We ran vdW-DF3-opt1 on Mo2NbSe2Te4 (space group P3m1) (at a pressure of 4.5 GPa) and found that its density of states within about 0.2 eV of the Fermi energy is 0.398 states/eV per atom.
When Ga3NAs2 (space group P3m1) (+2.4% biaxial (10-10) strain at constant perpendicular cell length) is calculated with PBEsol, the density of states within about 0.2 eV of the Fermi energy is 0.106 states/eV per atom, the energy difference ΔE with respect to the unstrained lattice is 12.58 meV per atom and the mean in-plane normal stress in the tension-positive convention is 4.255 GPa.
When Nb3B4 (space group Immm) (sheared by +4.5% between the [010] and [001] axes) is calculated with r2SCAN, the density of states within about 0.2 eV of the Fermi energy is 0.286 states/eV per atom, the energy difference ΔE with respect to the unstrained lattice is 15.89 meV per atom and the τ_shear is 10.78 GPa.
When Al4Ru3Fe (space group P4/mmm) (using the FeNi3Al4 cell parameters) is calculated with r2SCAN, the density of states within about 0.2 eV of the Fermi energy is 0.668 states/eV per atom, the near-EF spin polarization is -19.97 % and the largest on-site spin moment is 1.260 μB.